Computed values

Crystal & Symmetry & Theory & Result \\
\hline
CsCl-type MgRh & - & PBE & DOS within ~0.2 eV of E$_{F}$ 0.628 states/eV per atom; average v$_{F}$ 5.952 10⁵ m/s; VRH shear modulus G 58.17 GPa; isotropic Young's modulus in the Voigt–Reuss–Hill (VRH) scheme 149.7 GPa; elastic constant C$_{11}$ 171.5 GPa; elastic constant C$_{12}$ 90.04 GPa \\
Si$_{4}$C$_{3}$Ge & R3m & rev-vdW-DF2 & DOS within ~0.2 eV of E$_{F}$ 0.246 states/eV per atom \\